DFT results

| Compound | Symmetry | Case | Theory | Remark | Result | expt. |
|---|---|---|---|---|---|---|
| MnFe | No. 221 | Ni<sub>Mn</sub> center, Ni doping level: 25% | PBEsol | - | unit-cell edge length a 2.781 Å; mean dopant-site bond length (CN = 8) 2.408 Å; relative change in volume per atom 0.827 % | - |
| TiHfGe<sub>2</sub>O<sub>8</sub> | No. 71 | neutral Hf<sub>Ge</sub> center, 36-atom cell, μ<sub>i</sub> = μ<sub>i</sub>(pure element) | SevenNet-l3i5 (machine-learned potential) | - | formation energy -5.40 eV | - |
| AgBr (silver bromide) | No. 216 | - | GFN1-xTB (tight binding) | - | bulk modulus 38 GPa | AgBr (rock salt, Fm-3m): bulk modulus 40.5 GPa (single crystal, 300 K, adiabatic, from single-crystal elastic constants, ultrasonic pulse) |
| NbW4 | Fmmm | - | MACE-MPA-0 (machine-learned potential) | - | average volume per atom 16.4 Å3/atom | - |
| AlGaInAs<sub>3</sub>(11-20) slab | No. 156 | slab thickness = 6.2 Å | PBEsol+D3 | - | calculated minimum vertical band gap 0.571 eV | - |
| LiAlO2 | P41212 | (001) surface, 6.3 Å film | HSE06@PBE | - | E<sub>vac</sub> − E<sub>CBM</sub> 2.16 eV | - |
| ZnMg<sub>2</sub>O<sub>3</sub>(100) slab | No. 12 | slab thickness = 19.2 Å | PBE | - | mean NN distance 2.123 Å; film thickness measured between the outermost atomic centers 17.13 Å; shortest interatomic distance 2.096 Å | - |
| FeCo(010) slab | No. 65 | slab thickness = 12.0 Å | PBEsol | - | surface energy per unit area 2.65 J m⁻² | - |
| Si<sub>4</sub>SnGe<sub>3</sub> | No. 215 | - | PET-OMAD-S (machine-learned potential) | - | E<sub>form</sub> 0.07 eV/atom | - |
| Zr4Nb2CN5 | P3m1 | far pair | AM05 | - | density of states within about 0.4 eV of the Fermi energy 0.320 states/eV per atom | - |
| Cs2AgTaS4 | Fddd | - | PBE | - | calculated energy gap 2.58 eV | - |
| Al<sub>4</sub>InSb<sub>5</sub> | No. 160 | - | PET-OMat-S (machine-learned potential) | - | θ<sub>D</sub> from elastic constants 250.1 K | - |
| W<sub>6</sub>Ta(001) slab | No. 12 | slab thickness = 21.1 Å | LDA | - | density of states within about 0.2 eV of the Fermi energy 0.512 states/eV per atom | - |
| Rh<sub>2</sub>SrGe<sub>2</sub>(101) slab | No. 139 | slab thickness = 7.9 Å | r2SCAN | - | electron work function 4.35 eV | - |
| CuPt-ordered AlGaAs<sub>2</sub> | - | In<sub>Ga</sub> center, sublattice concentration 1/7 | LDA | doubtful: it includes the strain energy of another functional's geometry | substitution energy 0.32 eV | - |
| Ge2BiSbTe5 | Cm | (010) surface, 12.1 Å film | LDA | - | valence band maximum below the vacuum level 4.78 eV | - |